crystal  case  method  energy given off on taking up Cl2 [eV per molecule]  mass that the first step takes up as Cl2 [%]
CdCl2-type CoCl₂  species: Cl2  r2SCAN+rVV10  1.15  27.3